Simulation summary

| crystal | space group | system | theory | remark | result |
|---|---|---|---|---|---|
| trigonal Al$_2$CS | No. 156 | in the unit cell of Ga$_2$CS | PBEsol | doubtful | average nearest-neighbor distance ⟨d$_{NN}$⟩ 2.048 angstrom; mean first-shell distance ⟨R⟩ for the Al site 2.001 angstrom |
| Te11Se | C2 | +2% biaxial strain in the (001) plane, other dimensions held | PBEsol | - | average nearest-neighbor distance ⟨d$_{NN}$⟩ 2.837 angstrom; shortest bond length from Te to its first coordination sphere 2.685 angstrom; longest Te bond length in the first coordination shell 2.934 angstrom |
| orthorhombic Mo$_3$W$_4$ | No. 69 | ε$_{biax}$ = +1% in the (001) plane, all other strains zero | PBEsol | - | average nearest-neighbor distance ⟨d$_{NN}$⟩ 2.728 angstrom; shortest bond length from Mo to its first coordination sphere 2.726 angstrom; longest Mo bond length in the first coordination shell 2.755 angstrom |
| Heusler Co$_2$FeIn | No. 225 | ε$_{biax}$ = +3% in the (001) plane, all other strains zero | PBEsol | - | average nearest-neighbor distance ⟨d$_{NN}$⟩ 2.598 angstrom; shortest bond length from In to its first coordination sphere 2.598 angstrom; longest In bond length in the first coordination shell 2.598 angstrom |
| CuGaO2 | R-3m | on the lattice of CuInO2 | r²SCAN | - | average nearest-neighbor distance ⟨d$_{NN}$⟩ 1.976 angstrom; avg. NN distance at the Ga site (6 neighbors) 2.148 angstrom |
| hexagonal Cd$_2$HgS$_3$ | No. 186 | in the unit cell of HgZn$_2$S$_3$ | PBE | - | average nearest-neighbor distance ⟨d$_{NN}$⟩ 2.430 angstrom; avg. NN distance at the Cd site (4 neighbors) 2.430 angstrom |
| Hf<sub>2</sub>ZnMnO<sub>6</sub> | R3, no. 146 | on the lattice of MnZnTi2O6 | PBE | - | average nearest-neighbor distance ⟨d$_{NN}$⟩ 1.987 angstrom; avg. NN distance at the Hf site (6 neighbors) 2.055 angstrom |
| W2SSe3 | - | sheet, +1% biaxial strain in its plane | PBE | - | average nearest-neighbor distance ⟨d$_{NN}$⟩ 2.530 angstrom; thickness between the outermost atoms 3.816 angstrom; shortest bond length from W to its first coordination sphere 2.476 angstrom; longest W bond length in the first coordination shell 2.838 angstrom |
| monoclinic AuPd$_3$Sn$_4$ | No. 12 | in the unit cell of AuCu$_3$Sn$_4$ | PBE | - | average nearest-neighbor distance ⟨d$_{NN}$⟩ 2.667 angstrom; avg. NN distance at the Pd site (8 neighbors) 2.725 angstrom |
| Cs2HgTe2 | Pbam | on the lattice of Cs2HgSe2 | PBEsol | - | average nearest-neighbor distance ⟨d$_{NN}$⟩ 3.013 angstrom; mean first-shell distance ⟨R⟩ for the Te site 2.595 angstrom |
| tetragonal Cu$_2$MgNd$_2$ | No. 127 | ε$_{biax}$ = -2.4% in the (001) plane, all other strains zero | PBEsol | - | average nearest-neighbor distance ⟨d$_{NN}$⟩ 2.761 angstrom; shortest bond length from Nd to its first coordination sphere 2.893 angstrom; longest Nd bond length in the first coordination shell 2.939 angstrom |
| orthorhombic hafnium zirconate | No. 59 | uniaxial ε_[001] = +1.6%, ε$_⊥$ = 0 | PBE | - | average nearest-neighbor distance ⟨d$_{NN}$⟩ 2.067 angstrom; shortest bond length from Zr to its first coordination sphere 2.071 angstrom; longest Zr bond length in the first coordination shell 2.072 angstrom |
| TaAlAs | C2 | on the lattice of TaGaAs | PBEsol | - | average nearest-neighbor distance ⟨d$_{NN}$⟩ 2.609 angstrom; avg. NN distance at the Al site (10 neighbors) 2.780 angstrom |
| tetragonal copper aluminum dioxide | No. 99 | - | PBE | doubtful | average nearest-neighbor distance ⟨d$_{NN}$⟩ 1.934 angstrom; cell parameter along the c axis 3.352 angstrom |
| rhombohedral Si$_5$Sn$_3$ | No. 160 | ε$_{biax}$ = +2% in the (0001) plane, all other strains zero | PBE | - | average nearest-neighbor distance ⟨d$_{NN}$⟩ 2.554 angstrom; shortest bond length from Sn to its first coordination sphere 2.625 angstrom; longest Sn bond length in the first coordination shell 2.651 angstrom |
| Al2TaNbO8 | Cm | +3% uniaxial strain along [100], other dimensions held | PBEsol | - | average nearest-neighbor distance ⟨d$_{NN}$⟩ 1.851 angstrom; shortest bond length from O to its first coordination sphere 1.778 angstrom; longest O bond length in the first coordination shell 2.014 angstrom |